Simulation summary

DFT (LDA) run on polar orthorhombic (Pca21) HfO2 with Nb on 12.5% of the cation sites and N on 6.25% of the anion sites, stress-free, one quasi-random Hf28Nb4O60N4 cell, lowest unconstrained path found for polarization reversal in 32 formula units (remark: not checked against measurements) finished: polarization switching barrier = 58.3 meV per formula unit